First-principles data

When Sn15Ca16SiO48 in P-1, triclinic is calculated with r2SCANh, the enthalpy of formation is -2.52 eV per atom.

We ran DFT-HSE06 on Al24FeB7N32 in P1, triclinic and found that its calculated band gap is 2.60 eV.

We ran r2SCAN+rVV10 on AlLi5Cl8 in Cmmm, orthorhombic and found that its ρ is 2.22 g/cc, its formation energy ΔEcp relative to the most competing phases is 3 meV per atom and its E_coh is 3.64 eV per atom.

We ran DFT-r2SCAN on a (001) slab of CrNb4Si3 in I4/mcm, tetragonal and found that its surface energy is 2.32 J m-2.

We ran DFT-r2SCAN on CuIr2Sc3 in Cmmm, orthorhombic and found that its elongation of the equilibrium crystal habit is 1.04, its equilibrium crystal shape (ECS) flatness is 1.03, its area fraction of the dominant facet family in the Wulff shape is 40 %, its average surface energy of the equilibrium crystal shape is 1.72 J m-2, its E_f of a 5 nm nanoparticle is -0.628 eV per atom and its equilibrium crystal shape (ECS) sphericity Ψ is 0.95.

When MnFe7P8O32 in Pm, monoclinic is calculated with r2SCAN+U, the ρ is 3.64 g/cc and the formation energy ΔEcp relative to the most competing phases is 5 meV per atom.

We ran DFT-r2SCAN on Ni4ScBaP4 in P4/mmm, tetragonal and found that its net magnetic moment μ is 0.00 μB/atom.

When a (01-12) slab of Zr2ScN3 in P-3m1, trigonal is calculated with the study of adsorption in HSE06 (starting from r2SCAN's structures), the E_ads(H) from HSE06 is -0.20 eV, the E_ads(Cl) from HSE06 is -2.31 eV and the HSE06 adsorption energy of H relative to that of Cl is 2.11 eV.

We ran DFT-r2SCAN on a (01-12) slab of BiYBa2O6 in R-3, rhombohedral (on: anion) and found that its adsorption energy of atomic hydrogen on a surface anion is -1.49 eV.

We ran DFT-HSE06 on Nb2Ca3O8 in C2/m, monoclinic and found that its calculated direct gap Eg^dir is 5.96 eV.

We ran r2SCAN+U on Mo3Y2O12 in C2/c, monoclinic and found that its shear modulus G is 36 GPa and its Young's modulus E is 94 GPa.

We ran DFT-r2SCAN on InCu2BS4 in I-4, tetragonal and found that its high-frequency dielectric constant ε∞ (r2SCAN) is 7.72.